Computed values

crystal  space group  system  method  remark  calculated minimum direct band gap [eV]
MgCd2Hg2Te5  R3m  -  LC-ωPBE  doubtful: differences from other cells or methods may come from unequal k-meshes, smearings or other settings  6.848
BCl$_{2}$KO$_{3}$Zn$_{2}$  R32  +1.5% biaxial strain in the (0001) plane  r²SCAN  -  4.743
AgAlSeTe  I2$_{1}$2$_{1}$2$_{1}$  -  r²SCAN  -  1.595
Si$_{2}$Sn  C2/m  -  TPSSh  -  1.152
AlGa$_{2}$N$_{5}$Y$_{2}$  R3m  -  HSE  -  2.686
Cs2Sr2PBi  P4mm  -1.5% biaxial strain in the (100) plane  LDA (VWN)  -  0.777
InGaS2  P21/m  -  HSE  -  2.008
Na$_{4}$SSe  P4/mmm  -  GGA-PBEsol  -  2.150
Li2ZnSiS4  I-42m  -  r²SCAN+SOC  -  3.370
Al$_{4}$As$_{2}$PSb  P$\bar{4}$2m  +2.4% uniaxial strain along [110]  DSH  -  1.204
BeCN2  I-42d  at 6 GPa  MVS  -  5.057
SnHf2SiO8  P2/m  on the lattice of SnGe2SiO8  GGA-PBEsol  -  3.158